Calculated properties

crystal  symmetry  functional  cohesive energy by diffusion Monte Carlo [eV per atom]
Be13C5N2  C2, No. 5  diffusion Monte Carlo on cohesion (with LDA's fixed nodes)  5.04
ordered GeSe0.5S0.5  P2_1/m, No. 11  diffusion Monte Carlo on cohesion (with LDA's fixed nodes)  3.46